r²SCAN gives Na2CoNiGe2 (P-4m2) a heat of formation of -0.18 eV/atom.
r2SCAN+rVV10 gives monoclinic KSbP2S6 (P21) a heat of formation of -0.58 eV/atom.
r²SCAN predicts that tetragonal Cs2IrReO8 (I-42m) has a heat of formation of -1.46 eV/atom.
PBEsol, harmonic gives MgNiTi2O6 (R3) an ω_max (PBEsol phonons) of 737 cm⁻¹, a largest imaginary phonon frequency from PBEsol (shown as negative, 0 if none) of 0 cm⁻¹ and a lowest Γ-point optical phonon frequency (PBEsol, negative if imaginary) of 212 cm⁻¹.